Relaxed structures from a DFT study of an ordered monolayer of the amine C18H39N (R-NH2 → RNH2*, R = octadecyl) on bare rutile SnO2(110)

They can include metastable forms, forms that only their symmetry keeps from distorting, and reference structures, such as a clean host or a free molecule. Many lattices were held, and may come from another functional. Learned potentials proposed many of the starting structures, and made any amorphous part.

A slab (36 C, 78 H, 2 N, 48 O and 24 Sn atoms), relaxed in rev-vdW-DF2 with the first 36 atoms held:
188
Lattice="-9.0874 1.8329 0 1.2239 -7.3316 0 0 0 60" pbc="T T F"
O -0.701 -4.583 1
O -7.167 -0.917 1
O -4.546 0.916 1
Sn -2.011 -5.499 2.164
Sn 0.61 -3.666 2.164
Sn -5.856 0 2.164
O -5.841 -5.604 2.286
O -3.22 -3.771 2.286
O -7.269 -3.562 2.285
O -0.599 -1.938 2.286
O -4.648 -1.729 2.285
O -2.027 0.104 2.285
Sn -5.245 -3.666 2.57
Sn -2.623 -1.833 2.57
Sn -0.002 0 2.57
O -0.701 -4.583 3.616
O -7.167 -0.917 3.616
O -4.546 0.916 3.616
O -5.245 -3.666 4.556
O -2.624 -1.833 4.556
O -0.003 0 4.556
Sn -0.701 -4.582 5.634
Sn -7.167 -0.917 5.634
Sn -4.546 0.916 5.634
O -1.258 -6.576 5.745
O -2.765 -4.422 5.744
O -7.725 -2.91 5.745
O -0.144 -2.589 5.744
O -5.103 -1.077 5.745
O -6.61 1.077 5.744
Sn -6.555 -4.582 5.898
Sn -3.934 -2.749 5.898
Sn -1.313 -0.916 5.898
O -5.245 -3.666 7.166
O -2.623 -1.833 7.166
O -0.002 0 7.166
O -0.721 -4.547 7.737
O -3.371 -6.4 7.766
O -7.167 -0.866 7.768
Sn -2.037 -5.495 9.02
Sn -8.47 -1.805 9.028
O -7.311 -3.496 9.126
O -4.695 -1.663 9.137
Sn -5.87 0.015 9.132
O -2.075 0.168 9.116
O -5.819 -5.635 9.249
O -3.195 -3.807 9.225
O -0.574 -1.973 9.227
Sn 1.202 -7.307 9.27
Sn -5.26 -3.64 9.28
Sn -2.642 -1.809 9.274
O -0.666 -4.627 10.327
O -7.164 -0.963 10.467
O -4.503 0.899 10.453
O 1.122 -7.218 11.321
O -5.328 -3.53 11.332
O -2.72 -1.708 11.32
Sn -0.709 -4.557 12.3
Sn -3.331 -6.36 12.519
O -2.723 -4.376 12.493
O -0.192 -2.606 12.492
Sn -7.208 -0.87 12.549
O -6.613 1.096 12.466
Sn -6.588 -4.555 12.705
Sn -1.365 -0.892 12.737
O -1.275 -6.464 12.753
O -7.811 -2.847 12.817
Sn -3.957 -2.705 12.757
O -5.167 -0.995 12.843
O -5.18 -3.8 13.976
O -2.618 -1.847 14.007
O -9.058 1.766 13.979
H -8.296 0.409 14.613
H -4.336 -5.26 14.679
N -3.559 -5.97 14.756
N -7.612 -0.396 14.755
H -5.11 0.463 15.127
H -0.719 -6.517 15.166
H 0.228 -3.863 15.187
H -6.789 0.047 15.171
H -2.133 -4.511 15.279
H -6.365 -2.646 15.255
C -2.531 -5.451 15.7
C -8.089 -1.433 15.701
C -1.445 -6.479 15.994
H -3.113 -0.161 16.031
C -6.934 -2.32 16.144
H -4.13 -2.537 16.397
H 1.111 -7.105 16.545
H -3.053 -5.172 16.636
H -7.341 -3.245 16.577
H -8.581 -0.937 16.562
H -5.665 -0.668 16.858
C -5.972 -1.694 17.159
C -0.695 -6.2 17.295
H -0.342 -5.151 17.308
C -4.713 -2.549 17.338
C 0.501 -7.139 17.469
H -5.025 -3.603 17.485
H -1.085 -0.851 17.545
H -1.983 -2.952 17.745
H -5.884 -5.742 17.826
H -6.484 -1.563 18.133
H -1.381 -6.291 18.161
H -3.514 -1.07 18.379
C -3.828 -2.124 18.509
H -7.42 -3.904 18.637
C -7.716 -4.971 18.677
C -2.589 -3.007 18.672
H -2.906 -4.064 18.765
C -7.681 1.5 18.773
H -7.966 0.433 18.854
H -3.719 -6.266 19.149
H 0.123 -3.474 19.113
H -4.419 -2.147 19.446
H 0.782 -6.909 19.609
H -1.409 -1.582 19.8
C -5.559 -5.45 19.948
H -5.258 -4.389 19.85
C -1.723 -2.64 19.878
C -0.487 -3.527 20.038
H -0.801 -4.585 20.126
C -5.538 1.007 20.083
H -5.841 -0.053 20.178
H -6.865 -2.166 20.468
H -2.816 0.548 20.514
H -2.337 -2.7 20.799
H -6.146 -5.507 20.887
H -3.121 -4.883 21.172
C 0.383 -3.155 21.239
H -8.388 -0.264 21.152
C -3.436 -5.939 21.273
C -7.47 -2.211 21.396
C -3.428 0.504 21.438
H -7.787 -3.267 21.493
H -3.746 -0.552 21.534
H -4.755 -2.681 21.82
H -0.717 0.037 21.888
H -4.042 -5.981 22.2
H -0.226 -3.207 22.163
H -1.018 -5.39 22.539
H -6.273 -0.776 22.493
C -1.338 -6.445 22.637
C -6.592 -1.832 22.59
C -5.36 -2.724 22.747
H -5.68 -3.779 22.845
C -1.332 -0.005 22.809
H -1.653 -1.06 22.905
H -2.639 -3.187 23.182
H -7.705 1.372 23.258
H -7.197 -1.875 23.517
H -1.952 -6.485 23.559
H -4.166 -1.29 23.845
H -8.015 -4.065 23.914
C -4.485 -2.346 23.942
C 0.757 -6.955 24.01
C -3.252 -3.236 24.104
H -3.571 -4.292 24.195
C -8.32 1.324 24.179
H -8.636 0.267 24.27
H -0.533 -3.704 24.577
H -5.609 0.853 24.648
H 0.145 -7.001 24.933
H -5.091 -2.389 24.868
H -2.064 -1.806 25.217
H -5.912 -4.573 25.287
C -2.389 -2.861 25.309
C -6.236 -5.628 25.384
C -1.163 -3.756 25.487
H -1.487 -4.811 25.567
C -6.234 0.81 25.563
H -6.558 -0.245 25.653
H -7.539 -2.442 25.995
H -3.519 0.296 26.055
H -3.008 -2.903 26.227
H -6.855 -5.668 26.302
H 0.01 -2.341 26.624
H -3.828 -5.098 26.681
C -0.318 -3.393 26.709
C -4.156 -6.15 26.776
C -8.19 -2.47 26.886
H 0.591 -5.351 27.033
C -4.163 0.274 26.951
H -4.47 -0.774 27.105
H -0.952 -3.441 27.614
H -6.008 1.141 27.686
H -7.58 -2.172 27.755
H -3.548 0.575 27.813

A slab (18 C, 39 H, 1 N, 32 O and 16 Sn atoms), relaxed in rev-vdW-DF2 with the first 24 atoms held:
106
Lattice="-6.4663 3.6658 0 -5.2423 -3.6658 0 0 0 60" pbc="T T F"
O -7.167 -0.917 1
O -4.546 0.916 1
Sn -5.856 0 2.164
Sn -3.235 1.833 2.164
O -4.648 -1.729 2.285
O -9.686 -0.105 2.286
O -2.027 0.104 2.285
O -7.065 1.728 2.286
Sn -2.623 -1.833 2.57
Sn -0.002 0 2.57
O -7.167 -0.917 3.616
O -4.546 0.916 3.616
O -2.624 -1.833 4.556
O -0.003 0 4.556
Sn -7.167 -0.917 5.634
Sn -4.546 0.916 5.634
O -5.103 -1.077 5.745
O -9.231 -0.756 5.744
O -2.482 0.756 5.745
O -6.61 1.077 5.744
Sn -3.934 -2.749 5.898
Sn -1.313 -0.916 5.898
O -2.623 -1.833 7.166
O -0.002 0 7.166
O -7.15 -0.94 7.748
O -4.532 0.895 7.75
Sn -5.837 -0.004 9.046
Sn -3.238 1.813 9.043
O -9.645 -0.169 9.144
O -7.02 1.667 9.145
O -4.675 -1.686 9.217
O -2.057 0.143 9.22
Sn -9.076 1.813 9.286
Sn -6.457 3.649 9.284
O -7.193 -0.884 10.349
O -4.555 0.935 10.452
O -9.033 1.743 11.342
O -6.403 3.572 11.333
Sn -7.156 -0.933 12.327
O -5.141 -1.105 12.533
Sn -4.525 0.877 12.534
O -2.447 0.785 12.558
O -6.589 0.983 12.744
O -9.141 -0.811 12.787
Sn -10.385 0.879 12.773
Sn -7.76 2.721 12.76
O -2.704 -1.723 14.016
O -6.45 3.624 14.01
H -6.497 -0.845 14.799
H -3.798 -0.305 14.824
N -4.265 0.631 14.76
H -3.54 1.321 14.988
H -6.001 1.679 15.31
C -5.425 0.815 15.68
C -6.289 -0.432 15.807
H -1.532 0.493 15.766
H -4.735 -1.899 16.229
H -7.268 -0.124 16.216
C -5.693 -1.551 16.661
H -5.035 1.078 16.682
C -6.64 -2.743 16.776
H -8.453 1.872 16.753
H -2.387 1.274 17.137
H -6.368 3.148 17.351
H -5.467 -1.148 17.668
C -0.896 -0.182 17.702
H -8.951 -0.419 17.804
C -8.316 2.29 17.771
H -2.851 -1.024 18.088
H -6.84 0.844 18.428
H -0.742 0.227 18.721
C -7.846 1.197 18.731
C -8.798 0.004 18.817
H -4.145 0.938 18.845
H -9.795 0.353 19.146
H -7.304 -1.437 19.436
H -7.715 1.63 19.743
C -8.305 -1.093 19.761
H -4.581 -1.358 19.888
C -4.006 1.374 19.855
H -5.009 1.717 20.176
H -2.511 -0.059 20.483
H -8.161 -0.663 20.773
C -3.513 0.284 20.806
C -4.456 -0.916 20.897
H -11.482 0.013 20.942
H -5.462 -0.571 21.202
H -9.427 1.333 21.559
H -3.373 0.716 21.817
C -4.903 -3.205 21.949
C -3.971 -1.996 21.863
H -6.69 1.404 22.009
H -5.915 -2.872 22.248
H -9.864 -0.939 22.623
H -3.851 -1.556 22.873
C -5.635 3.057 22.925
H -7.086 -0.915 23.046
C -6.554 1.84 23.02
H -7.562 2.162 23.347
H -5.022 0.449 23.638
H -10.762 -0.159 23.93
C -6.946 -0.464 24.043
C -6.032 0.758 23.967
H -7.944 -0.191 24.422
H -6.534 -1.241 24.706
H -5.904 1.191 24.976

A slab (18 C, 39 H, 1 N, 32 O and 16 Sn atoms), relaxed in rev-vdW-DF2 with the first 24 atoms held:
106
Lattice="5.2423 3.6658 0 -3.8451 5.4987 0 0 0 60" pbc="T T F"
O 0.697 4.582 1
O 3.318 6.415 1
Sn -0.614 3.666 2.164
Sn 2.007 5.498 2.164
O 0.594 1.937 2.285
O 3.216 3.77 2.285
O -1.823 5.394 2.286
O 0.799 7.226 2.286
Sn 2.619 1.833 2.57
Sn 5.24 3.666 2.57
O 0.697 4.582 3.616
O 3.318 6.415 3.616
O 2.619 1.833 4.556
O 5.24 3.666 4.556
Sn 0.696 4.582 5.634
Sn 3.317 6.415 5.634
O 0.139 2.589 5.745
O 2.76 4.421 5.745
O -1.367 4.743 5.744
O 1.254 6.576 5.744
Sn 1.308 0.917 5.898
Sn 3.93 2.749 5.898
O 2.619 1.833 7.166
O 5.24 3.666 7.166
O 0.725 4.546 7.754
O 3.34 6.38 7.754
Sn -0.59 3.658 9.049
O -1.77 5.332 9.119
Sn 2.007 5.473 9.058
O 0.838 7.156 9.127
O 0.569 1.971 9.234
O 3.193 3.805 9.24
Sn -1.211 7.309 9.287
Sn 1.417 9.134 9.271
O -1.956 2.804 10.36
O 0.672 4.606 10.462
O -3.74 5.352 11.315
O -1.153 7.21 11.344
Sn -1.909 2.735 12.339
O 0.11 2.556 12.52
O 2.806 4.438 12.465
Sn 0.74 4.533 12.556
Sn 0.115 8.217 12.741
Sn -2.524 6.36 12.76
O 1.337 6.506 12.791
O -1.322 4.633 12.852
O 2.569 1.896 13.994
O 5.191 3.711 13.99
H 1.518 3.168 14.669
N 1.057 4.113 14.769
H 2.831 5.218 14.971
H 0.145 4 15.23
H 0.651 6.687 15.271
C 1.945 4.983 15.589
H -2.312 3.901 15.745
C 1.258 6.247 16.079
H 4.827 3.476 16.268
H 2.33 4.391 16.439
C 2.26 7.285 16.584
H -1.953 6.176 16.791
H 0.551 5.99 16.89
H 0.009 2.209 17.148
C 1.58 8.551 17.095
H 2.898 6.847 17.378
C -2.68 5.94 17.595
H 0.88 8.29 17.913
C 0.467 1.726 18.035
H 2.244 2.961 18.085
H 0.176 4.443 18.28
H -2.094 5.533 18.443
H -0.377 1.474 18.708
C 1.387 2.714 18.744
H 2.411 5.281 19.1
C 0.673 3.995 19.163
H 0.368 6.745 19.321
H 1.828 2.23 19.637
C 1.592 5.03 19.805
H -0.145 3.744 19.867
H -2.631 3.921 20.147
C 0.865 6.31 20.209
H 4.502 3.624 20.314
H 2.083 4.588 20.693
C 1.782 7.351 20.844
H 0.05 6.061 20.917
C 1.063 8.643 21.225
H -2.403 6.204 21.338
H -0.585 2.223 21.45
H 2.257 6.918 21.745
H 4.03 2.903 21.856
C 0.562 0.465 21.969
C -0.149 1.76 22.357
H 1.627 2.988 22.387
H -0.385 4.515 22.513
H -2.881 5.478 22.878
H -1.005 1.522 23.018
C 0.767 2.767 23.05
C 0.072 4.075 23.42
H 1.853 5.29 23.362
H -0.132 6.869 23.508
H 1.197 2.307 23.96
H -0.769 3.865 24.111
C 1.014 5.098 24.057
C 0.324 6.416 24.403
H 1.029 7.149 24.827
H 1.466 4.661 24.966
H -0.482 6.261 25.139

A slab (18 C, 39 H, 1 N, 32 O and 16 Sn atoms), relaxed in rev-vdW-DF2 with the first 24 atoms held:
106
Lattice="-6.4663 3.6658 0 -5.2423 -3.6658 0 0 0 60" pbc="T T F"
O -7.167 -0.917 1
O -4.546 0.916 1
Sn -5.856 0 2.164
Sn -3.235 1.833 2.164
O -4.648 -1.729 2.285
O -9.686 -0.105 2.286
O -2.027 0.104 2.285
O -7.065 1.728 2.286
Sn -2.623 -1.833 2.57
Sn -0.002 0 2.57
O -7.167 -0.917 3.616
O -4.546 0.916 3.616
O -2.624 -1.833 4.556
O -0.003 0 4.556
Sn -7.167 -0.917 5.634
Sn -4.546 0.916 5.634
O -5.103 -1.077 5.745
O -9.231 -0.756 5.744
O -2.482 0.756 5.745
O -6.61 1.077 5.744
Sn -3.934 -2.749 5.898
Sn -1.313 -0.916 5.898
O -2.623 -1.833 7.166
O -0.002 0 7.166
O -7.154 -0.937 7.748
O -4.532 0.899 7.75
Sn -5.838 -0.002 9.041
Sn -3.242 1.816 9.047
O -9.647 -0.166 9.15
O -7.02 1.67 9.146
O -4.675 -1.685 9.214
O -2.059 0.147 9.214
Sn -9.078 1.817 9.285
Sn -6.459 3.652 9.283
O -7.188 -0.881 10.348
O -4.559 0.928 10.454
O -9.033 1.765 11.34
O -6.414 3.583 11.332
Sn -7.163 -0.923 12.325
O -5.15 -1.093 12.545
Sn -4.52 0.887 12.539
O -2.447 0.799 12.565
O -9.169 -0.799 12.702
Sn -10.39 0.9 12.762
O -6.593 0.981 12.801
Sn -7.753 2.736 12.767
O -2.693 -1.72 14.004
O -6.449 3.654 14.016
H -8.173 -0.724 14.844
H -3.534 -0.133 14.828
N -4.353 0.513 14.764
H -5.168 -0.092 14.934
H -5.253 2.25 15.496
C -8.39 -1.159 15.835
H -7.458 1.463 15.819
C -4.384 1.622 15.755
H -7.503 -1.733 16.165
H -9.659 0.456 16.448
C -8.708 0.002 16.785
H -0.529 0.194 16.763
C -7.659 1.104 16.845
H -4.565 1.184 16.753
H -2.64 -1.03 17.296
H -6.712 0.707 17.256
C -8.137 2.278 17.701
H -5.35 -1.139 17.805
H -8.89 -0.396 17.802
C -0.697 -0.214 17.78
H -6.177 3.091 18.131
H -2.19 1.233 18.399
C -6.429 -2.777 18.721
H -8.356 1.916 18.726
C -5.487 -1.578 18.816
H -4.887 1.143 18.891
H -4.483 -1.922 19.129
H -6.983 -0.152 19.467
H -1.331 0.462 19.734
C -5.98 -0.499 19.782
H -9.73 -0.23 19.925
C -5.04 0.701 19.896
H -4.041 0.358 20.228
H -6.548 2.126 20.512
H -6.119 -0.95 20.785
C -5.547 1.789 20.843
C -9.852 -0.673 20.934
H -2.836 -1.603 20.963
H -8.843 -1.014 21.236
H -4.882 -2.925 21.6
C -10.335 0.409 21.899
H -5.691 1.358 21.854
C -2.939 -2.046 21.973
H -2.371 0.674 22.018
H -8.39 1.289 22.263
H -4.437 -0.643 22.656
C -3.422 -0.973 22.949
H -10.448 -0.027 22.912
H -7.217 -0.664 23.037
C -2.5 0.243 23.031
H -1.49 -0.079 23.352
H -4.026 1.636 23.658
H -3.527 -1.42 23.957
C -7.342 -1.112 24.037
C -3.013 1.33 23.977
H -6.338 -1.383 24.403
H -7.745 -0.334 24.704
H -3.13 0.903 24.99

A slab (32 O and 16 Sn atoms), relaxed in rev-vdW-DF2 with the first 24 atoms held:
48
Lattice="-6.4663 3.6658 0 -5.2423 -3.6658 0 0 0 60" pbc="T T F"
O -7.167 -0.917 1
O -4.546 0.916 1
Sn -5.856 0 2.164
Sn -3.235 1.833 2.164
O -4.648 -1.729 2.285
O -9.686 -0.105 2.286
O -2.027 0.104 2.285
O -7.065 1.728 2.286
Sn -2.623 -1.833 2.57
Sn -0.002 0 2.57
O -7.167 -0.917 3.616
O -4.546 0.916 3.616
O -2.624 -1.833 4.556
O -0.003 0 4.556
Sn -7.167 -0.917 5.634
Sn -4.546 0.916 5.634
O -5.103 -1.077 5.745
O -9.231 -0.756 5.744
O -2.482 0.756 5.745
O -6.61 1.077 5.744
Sn -3.934 -2.749 5.898
Sn -1.313 -0.916 5.898
O -2.623 -1.833 7.166
O -0.002 0 7.166
O -7.154 -0.935 7.744
O -4.533 0.897 7.743
Sn -5.849 -0.011 9.027
Sn -3.228 1.822 9.027
O -9.642 -0.169 9.147
O -7.02 1.664 9.147
O -4.68 -1.684 9.209
O -2.059 0.149 9.21
Sn -9.079 1.817 9.295
Sn -6.458 3.649 9.296
O -7.178 -0.9 10.391
O -4.557 0.932 10.39
O -9.043 1.765 11.343
O -6.422 3.597 11.344
Sn -7.155 -0.935 12.398
Sn -4.534 0.898 12.395
O -5.119 -1.054 12.629
O -2.5 0.778 12.629
O -9.174 -0.839 12.777
Sn -10.384 0.891 12.818
O -6.552 0.994 12.777
Sn -7.764 2.724 12.818
O -5.259 -3.648 14.011
O -2.633 -1.822 14.012
